| Formula | Space group | System | Functional | First-shell Mo bond distance (max.) [Å] | Lattice strain Δd/d_0 of the (001) planes [%] |
|---|---|---|---|---|---|
| orthorhombic Mo1 Nb1 | Cmm2 | (001) in-plane biaxial strain of -1% | r2SCAN | 3.223 | 1.078 |